Formula; Symmetry; Theory; Result; experiment
gold indium tin silicide (Au2InSn2Si3); No. 166; r²SCAN; "mass per unit volume 7.45 g cm⁻³; formation energy with respect to competing phases 84 meV per atom; cohesive energy 3.75 eV/atom; electronic density of states at the Fermi level N(EF) 0.24 per eV per atom"; -
manganese iron fluoride (MnFe3F10); No. 13; r²SCAN+U; "mass per unit volume 3.71 g cm⁻³; formation energy with respect to competing phases 31 meV per atom"; -
Ba2MnTaO6; I4/mmm; r²SCAN+U; "mass per unit volume 7.48 g cm⁻³; formation energy with respect to competing phases 2 meV per atom"; -
V2NiCu intermetallic; No. 10; r²SCAN; "mass per unit volume 7.69 g cm⁻³; formation energy with respect to competing phases 51 meV per atom; cohesive energy 4.56 eV/atom; electronic density of states at the Fermi level N(EF) 0.73 per eV per atom"; -
K3OsTa2O6(BO3)2; No. 46; r²SCAN; "mass per unit volume 5.70 g cm⁻³; formation energy with respect to competing phases 20 meV per atom; cohesive energy 6.13 eV/atom"; -
SrInRuO5; C2/m; r²SCAN; "mass per unit volume 6.11 g cm⁻³; formation energy with respect to competing phases 50 meV per atom; cohesive energy 4.97 eV/atom"; -
CoAu2Te5; C2/c; r²SCAN+rVV10; "mass per unit volume 8.70 g cm⁻³; formation energy with respect to competing phases 24 meV per atom; cohesive energy 3.24 eV/atom; electronic density of states at the Fermi level N(EF) 0.26 per eV per atom"; -
Cu2Co3O4; I-42m; r²SCAN+U; "mass per unit volume 5.59 g cm⁻³; formation energy with respect to competing phases 125 meV per atom"; -
copper cobalt indium selenide (CuCoIn2Se5); No. 6; r²SCAN+rVV10; "mass per unit volume 5.74 g cm⁻³; cohesive energy 3.55 eV/atom; electronic density of states at the Fermi level N(EF) 0.374 per eV per atom"; -
titanium ruthenium silicide (Ti2Ru2Si); No. 12; r²SCAN; "mass per unit volume 7.60 g cm⁻³; formation energy with respect to competing phases 129 meV per atom; cohesive energy 6.09 eV/atom; electronic density of states at the Fermi level N(EF) 0.33 per eV per atom"; -
Ni2Ga2O5; P2; r²SCAN+U; "mass per unit volume 6.25 g cm⁻³; formation energy with respect to competing phases 23 meV per atom"; -
Bi3SbTe6; No. 12; r²SCAN+rVV10; "mass per unit volume 7.15 g cm⁻³; formation energy with respect to competing phases 2 meV per atom; cohesive energy 2.78 eV/atom"; -
alpha-SnSe; No. 62; vdW-DF3-opt2; "mass per unit volume 6.13 g cm⁻³; formation energy with respect to competing phases -92 meV per atom; electronic density of states at the Fermi level N(EF) 0.01 per eV per atom"; density = 6.18 g/cm³ (orthorhombic)
sillimanite (Al2SiO5); No. 62; SCAN; mass per unit volume 3.26 g cm⁻³; density = 3.25 g/cm³ (fibrolite (sillimanite))
Co12Rh3Pt intermetallic; No. 44; r²SCAN; "mass per unit volume 10.72 g cm⁻³; formation energy with respect to competing phases 19 meV per atom; cohesive energy 4.94 eV/atom; electronic density of states at the Fermi level N(EF) 0.74 per eV per atom"; -
gold niobium selenide (AuNbSe4); No. 12; r²SCAN+rVV10; "mass per unit volume 7.13 g cm⁻³; formation energy with respect to competing phases 32 meV per atom; cohesive energy 4.10 eV/atom; electronic density of states at the Fermi level N(EF) 0.06 per eV per atom"; -
molybdenum sulfide (Mo2S5); No. 1; r²SCAN+rVV10; "mass per unit volume 4.33 g cm⁻³; formation energy with respect to competing phases 14 meV per atom; cohesive energy 4.75 eV/atom"; -
Cu6ZnSn; Cmcm; r²SCAN; "mass per unit volume 8.81 g cm⁻³; formation energy with respect to competing phases 16 meV per atom; cohesive energy 3.53 eV/atom; electronic density of states at the Fermi level N(EF) 0.28 per eV per atom"; -
GeB2Se5; No. 5; r²SCAN+rVV10; "mass per unit volume 5.06 g cm⁻³; formation energy with respect to competing phases 81 meV per atom; cohesive energy 3.93 eV/atom"; -
barium strontium yttrium sulfide (BaSrY2S5); No. 12; r²SCAN; "mass per unit volume 3.87 g cm⁻³; formation energy with respect to competing phases 77 meV per atom; cohesive energy 5.39 eV/atom"; -
calcium cobalt silicide (CaCoSi); No. 129; r²SCAN; "mass per unit volume 3.86 g cm⁻³; formation energy with respect to competing phases 8 meV per atom; cohesive energy 4.30 eV/atom; electronic density of states at the Fermi level N(EF) 0.43 per eV per atom"; -
MgB4O7; No. 45; r²SCAN+rVV10; "mass per unit volume 2.61 g cm⁻³; formation energy with respect to competing phases 64 meV per atom; cohesive energy 6.57 eV/atom"; -
cobalt silicide (Co2Si3); No. 164; r²SCAN; "mass per unit volume 5.81 g cm⁻³; cohesive energy 5.06 eV/atom; electronic density of states at the Fermi level N(EF) 0.318 per eV per atom"; -
barium strontium copper sulfide (BaSrCu2S3); No. 15; r²SCAN; "mass per unit volume 4.51 g cm⁻³; formation energy with respect to competing phases 20 meV per atom; cohesive energy 4.42 eV/atom"; -